hydroxylated α-cristobalite SiO₂(101) (single silanols, 4.9 OH/nm²), band of the O-H stretch of weakly hydrogen-bonded OH bonded to Si (the lower in wavenumber of 2 such; one mode per cell) at the reacting site before the step O-HfCl3* + O → O-HfOCl2* + Cl (earlier: HfCl4 binds at O-H and loses Cl as HCl), in-plane cell area of 1.6 nm² by r2SCAN+rVV10 (remark: such values missed their lab check in r2SCAN+rVV10; rough for a hydrogen-bonded group) => 0→1 transition wavenumber (Morse oscillator estimate) 3509 cm⁻¹
a-InGaZnO₄ surface at a coverage of 6.9 OH/nm², band of the O-H stretch of hydrogen-bonded OH bonded to Ga and In (one mode per cell) at the reacting site before the step O-H* + O-SiH2(NHtBu)* → (O)2SiH2* + tBuNH2 (earlier: SiH2(NHtBu)2 binds at O-H and loses NHtBu as tBuNH2), in-plane cell area of 1.2 nm² by r2SCAN+rVV10 (remark: such values missed their lab check in r2SCAN+rVV10; one small patch, and a learned potential made the glass; rough for a hydrogen-bonded group) => 0→1 transition wavenumber (Morse oscillator estimate) 2923 cm⁻¹